[r2SCAN+rVV10] single Ru adatom at a square-microfacet (A-type) step on Ru(0001) with Ta occupying every third site along its edge (remark: this method missed its lab check on barriers; the slab's magnetism may be an artefact; the added element's arrangement is assumed): hopping barrier along the step's foot = 1.030 eV
[r2SCAN+rVV10] single Rh adatom at an A-type step on Rh(111) with 50% Ru in the edge row, at every other site (remark: this method missed its lab check on barriers; the program warned about an electronic state; the slab's magnetism may be an artefact; the added element's arrangement is assumed): hopping barrier along the step's foot = 0.828 eV
[r2SCAN+rVV10] one Mo adatom at the triangular-microfaceted B step of the Ir(111) surface (remark: this method missed its lab check on barriers; the program warned about an electronic state): hopping barrier along the step's foot = 0.806 eV